{"compound": "Pca2₁ ZrO2", "system": "single-domain (101) epitaxial film at +3% in-plane biaxial strain, 1 ∥ long axis, 3 ∥ polarization defined relative to the fluorite phase", "method": "PBEsol", "remark": "not checked against measurements; functionals disagree widely", "piezoelectric constant d33,f of a clamped film (along its normal) [pm/V]": -1.81}
{"compound": "anatase polymorph of TiO2 with 2 In and 2 Ta incorporated substitutionally at Ti sites for every 8 formula units", "system": "lowest-energy configuration found, relaxed to zero stress, space group P-1", "method": "PBEsol", "remark": "not checked against measurements", "lowest zone-center optical phonon (24-atom cell, no LO-TO splitting) [cm-1]": 46, "highest zone-center optical phonon (24-atom cell, no LO-TO splitting) [cm-1]": 841}